DFT results

bare Pd(111), O atom (bonded to H and C) of intact adsorbed HCOOH, coverage 0.95 per nm² / r²SCAN+rVV10 / bond length d(O-H): 1.01 Å / bond length d(O-C): 1.30 Å / vertical distance above the highest heavy atom of the adsorbate-free surface: 2.9 Å
low-cristobalite SiO2 (101) facet terminated by single silanols at 4.9/nm², surface O atom (bonded to H and Si, and to Ru of the adsorbate; level with the adsorbate-free surface's top heavy atom) beside the adsorbed product of the step O-Ru(EtCp)* + O3 → O-Ru(EtCpO3)* (earlier: Ru(EtCp)(dmpd) binds at O-H and loses dmpd as Hdmpd; dmpd = 2,4-dimethylpentadienyl), adsorbate coverage of 0.61 per nm² / r²SCAN+rVV10 (remark: the product may have lower forms) / bond length d(O-H): 0.97 Å / bond length d(O-Si): 1.66 Å / O(surface)-Ru(adsorbate) bond distance: 2.42 Å
bare amorphous Al2O3 substrate, surface O atom (bonded to H and 2 Al; donating an H bond to O; level with the adsorbate-free surface's top heavy atom) beside reacted acetic acid (split into C2H3O2 (on Al) and H (on O)), adsorbate coverage of 0.90 per nm² / r²SCAN+rVV10 (remark: one small patch, and a learned potential made the glass; other products may be lower) / bond length d(O-H): 1.02 Å / d_min(O–Al): 1.80 Å / distance from O to its farthest bonded Al neighbor: 1.87 Å / length of the hydrogen bond donated to oxygen, measured between H and the acceptor: 1.58 Å
2H-tungsten(IV) selenide (space group P63/mmc), O dopant on a Se site neighboring H in an interstitial position, 2H, expt. lattice, q = 0, defect point group C_3v / RPBE / bond length r(O–H) at the defect centre (72-site cell, one-point Brillouin-zone sampling): 0.998 Å
a-HfO2 with F coverage of 6.7 nm⁻², O atom (bonded to H and C, and to Hf of the surface; donating an H bond to F) of intact adsorbed EtOH, adsorbate coverage of 0.84 per nm² / r²SCAN+rVV10 (remark: one small patch, and a learned potential made the glass; the surface is metastable, as it has a lower form; a bond of the surface opens) / bond length d(O-H): 0.98 Å / bond length d(O-C): 1.45 Å / O–Hf bond length to the surface: 2.20 Å / length of the hydrogen bond donated to fluorine, measured between H and the acceptor: 1.65 Å / vertical distance above the highest heavy atom of the adsorbate-free surface: -0.7 Å